Simulation summary

Calculations on monoclinic VH4 in C2/c (fixed SnH4 cell) with SCAN+rVV10 yield a density of states within about 0.2 eV of the Fermi level of 0.947 states/eV per atom, a spin polarisation near the Fermi level of 100 % and a largest spin moment on one atom of 1.080 μB.
With HSE06, we obtain for tetragonal CrGa in P4/nmm a density of states within about 0.2 eV of the Fermi level of 0.328 states/eV per atom, a mean Fermi velocity of 5.251 10⁵ m/s, a shear modulus (Hill average) of 93.71 GPa, a Young's modulus (Hill average) of 237.1 GPa, an elastic constant C11 of 307.0 GPa and an elastic constant C12 of 105.5 GPa.
With r²SCAN, we obtain for hexagonal InAl2C in P63/mmc (at 2 GPa) a density of states within about 0.2 eV of the Fermi level of 0.117 states/eV per atom.
Calculations on monoclinic HfGe2SSe5 in Cm with rev-vdW-DF2 yield a density of states within about 0.2 eV of the Fermi level of 0.361 states/eV per atom.
Calculations on tetragonal Ti6ZnSn in P4/mmm (under biaxial strain of +0.75% in the (001) plane) with PBEsol yield a density of states within about 0.2 eV of the Fermi level of 1.057 states/eV per atom, an energy relative to the unstrained cell of 0.767 meV/atom and a mean in-plane stress, positive in tension of 1.162 GPa.
With PBEsol, we obtain for trigonal RuCu2Al3 in P-3m1 a density of states within about 0.2 eV of the Fermi level of 0.308 states/eV per atom, a shear modulus (Hill average) of 65.90 GPa, a Young's modulus (Hill average) of 173.8 GPa, an elastic constant C11 of 290.2 GPa, an elastic constant C12 of 114.7 GPa and an elastic constant C13 of 83.09 GPa.
With r²SCAN, we obtain for Ta5W4Ru in P4/mmm a density of states within about 0.2 eV of the Fermi level of 0.494 states/eV per atom.
Calculations on cubic FeIr3 in Pm-3m with PBEsol (remark: not the ground state; doubtful) yield a density of states within about 0.2 eV of the Fermi level of 1.097 states/eV per atom, a mean Fermi velocity of 5.212 10⁵ m/s, a shear modulus (Hill average) of 249.2 GPa, a Young's modulus (Hill average) of 610.1 GPa, an elastic constant C11 of 623.1 GPa and an elastic constant C12 of 241.4 GPa.
Calculations on cubic CeCu3B in Pm-3m (fixed CeRh3B cell) with r²SCAN (remark: doubtful) yield a density of states within about 0.2 eV of the Fermi level of 2.191 states/eV per atom and a largest spin moment on one atom of 0.885 μB.
With LDA, we obtain for tetragonal ScIrPdB2 in I-4m2 (fixed ScIrCoB2 cell) a density of states within about 0.2 eV of the Fermi level of 0.306 states/eV per atom.
Calculations on AgCo in P4/mmm with WC yield a density of states within about 0.2 eV of the Fermi level of 1.195 states/eV per atom, a mean Fermi velocity of 2.819 10⁵ m/s, a spin polarisation near the Fermi level of -75.89 % and a largest spin moment on one atom of 1.730 μB.
With PBEsol, we obtain for rhombohedral Co4Pd3 in R-3m a density of states within about 0.2 eV of the Fermi level of 0.947 states/eV per atom, a spin polarisation near the Fermi level of -59.33 % and a largest spin moment on one atom of 1.852 μB.
Calculations on cubic MnCoPtAl in F-43m with OFR2 yield a density of states within about 0.2 eV of the Fermi level of 0.209 states/eV per atom, a mean Fermi velocity of 7.644 10⁵ m/s, a spin polarisation near the Fermi level of 98.55 % and a largest spin moment on one atom of 3.452 μB.
Calculations on PtGe4S2Te3 in Cm with r²SCAN yield a density of states within about 0.2 eV of the Fermi level of 0.433 states/eV per atom.
With rev-vdW-DF2, we obtain for monoclinic PdNiGe2 in P21/m a density of states within about 0.2 eV of the Fermi level of 0.359 states/eV per atom.
Calculations on tetragonal MnFePd2Ni4 in P4/mmm with optB88-vdW yield a density of states within about 0.2 eV of the Fermi level of 0.736 states/eV per atom, a spin polarisation near the Fermi level of -40.30 % and a largest spin moment on one atom of 3.446 μB.
With PBEsol, we obtain for cubic ZrWMn4 in F-43m a density of states within about 0.2 eV of the Fermi level of 1.662 states/eV per atom.
Calculations on CoNiCu4Al4 in Cm (+1% uniaxial strain along [001]) with r²SCAN yield a density of states within about 0.2 eV of the Fermi level of 0.508 states/eV per atom, an energy relative to the unstrained cell of 0.539 meV/atom and a uniaxial stress, positive in tension of 1.423 GPa.
With vdW-DF-cx, we obtain for orthorhombic CrAg2 in Cmcm (remark: not the ground state) a density of states within about 0.2 eV of the Fermi level of 0.511 states/eV per atom, a spin polarisation near the Fermi level of 12.76 % and a largest spin moment on one atom of 4.069 μB.
With LDA, we obtain for orthorhombic Ti2Cu7 in Fmmm (fixed Ti2Co7 cell) a density of states within about 0.2 eV of the Fermi level of 0.621 states/eV per atom.
With LDA, we obtain for monoclinic La2Pd4Pt2In in C2/m a density of states within about 0.2 eV of the Fermi level of 0.414 states/eV per atom.
Calculations on cubic ScBi in P213 with PBEsol yield a density of states within about 0.2 eV of the Fermi level of 0.746 states/eV per atom, a shear modulus (Hill average) of 33.30 GPa, a Young's modulus (Hill average) of 85.82 GPa, an elastic constant C11 of 128.4 GPa, an elastic constant C12 of 37.34 GPa and an elastic constant C44 of 26.95 GPa.
Calculations on cubic Mn in Im-3m (at 10 GPa) with r²SCAN yield a density of states within about 0.2 eV of the Fermi level of 1.734 states/eV per atom, a mean Fermi velocity of 2.602 10⁵ m/s, a spin polarisation near the Fermi level of 78.09 % and a largest spin moment on one atom of 1.260 μB. When Mn (α (A12), I-43m) at ambient pressure is measured, the ordered moment is 0.5 μB (for Mn, 24g2 site).
Calculations on hexagonal TaIn2 in P6222 (fixed TaSn2 cell) with HSE06 yield a density of states within about 0.2 eV of the Fermi level of 0.484 states/eV per atom.
With rev-vdW-DF2, we obtain for tetragonal Cu3In4Sn in P4mm (remark: doubtful) a density of states within about 0.2 eV of the Fermi level of 0.349 states/eV per atom.
With LAK, we obtain for monoclinic HfNbS4 in C2/m a density of states within about 0.2 eV of the Fermi level of 0.408 states/eV per atom.
Calculations on Ru3AgCu4 in Cm with HSE06 yield a density of states within about 0.2 eV of the Fermi level of 0.393 states/eV per atom.
Calculations on hexagonal Sr3PtIn3Sn2 in P-62m (+1% strain along [0001], no Poisson relaxation) with PBEsol yield a density of states within about 0.2 eV of the Fermi level of 0.382 states/eV per atom, an energy relative to the unstrained cell of 0.742 meV/atom and a uniaxial stress, positive in tension of 0.903 GPa.
With LDA, we obtain for rhombohedral ordered ScTe0.5S0.5 in R3m (under biaxial strain of +2% in the (10-10) plane) (remark: doubtful: the k-mesh, or the interpolation on it, may be too coarse) a density of states within about 0.2 eV of the Fermi level of 0.253 states/eV per atom and a mean Fermi velocity of 2.631 10⁵ m/s.
With r²SCAN, we obtain for triclinic Zr3Ti3N in P1 (at 3 GPa) a density of states within about 0.2 eV of the Fermi level of 0.871 states/eV per atom.
Calculations on monoclinic AgInSn in C2/m with LDA yield a density of states within about 0.2 eV of the Fermi level of 0.451 states/eV per atom.
Calculations on tetragonal La3Mg4Lu in P4/mmm (under biaxial strain of +2.25% in the (001) plane) with r²SCAN yield a density of states within about 0.2 eV of the Fermi level of 1.111 states/eV per atom, an energy relative to the unstrained cell of 4.209 meV/atom and a mean in-plane stress, positive in tension of 0.858 GPa.